Calculated properties

PBEsol predicts that the ruthenium impurity at a Σ13 (510)/[001] symmetric tilt grain boundary in face-centered cubic copper (1.02 solute atoms per nm²) (remark: the same calculation in r2SCAN missed its lab check) has a solute segregation energy from its most stable site in bulk Cu to the most favourable segregation site (negative for exothermic segregation) of -0.18 eV.